Calculated properties

formula, space group, system, method, result
trigonal ordered Hf0.5Ti0.5SSe, P-3m1, "substitutional Sn on the Hf site, sublattice concentration 1/4", PBE+D3(BJ), cell length a 3.561 angstrom; c 11.64 angstrom; ⟨d⟩ from the doped site to its 6 NNs 2.692 angstrom; relative variation of the volume per atom 1.865 %
monoclinic ordered SnGe0.5Si1.5N4, C2, "neutral Ge-on-Si antisite (site 1 of 2), supercell size: 28 atoms", HSE03, calculated largest energy gap near the Fermi level 2.771 eV; calculated HOMO-LUMO energy gap ΔEHL 2.771 eV
ZnSe, -, "(11-20) film, about 8 Å thick", r2SCAN+D4+SOC, ionization potential (IP) 6.08 eV
monoclinic ordered Al0.5In0.5P0.5As0.25Sb0.25, Pm, -, DFT-PBEsol, electron effective mass 0.08 m₀